Computed values

| formula | symmetry | theory | result |
|---|---|---|---|
| SrTiN2 | P2_1/c, monoclinic | DFT-r2SCAN | ΔHf -1.5 eV/atom |
| RbSbSe2 | C2/c, monoclinic | DFT-HSE06 | computed band gap 2.0 eV |
| ordered Rb0.5K1.5PtC2 | P2_1/m, monoclinic | r²SCAN+rVV10 | atomic volume 24 Å3/atom |
| chalcopyrite-type CuPN2 | - | HSEsol | computed band gap 3.2 eV |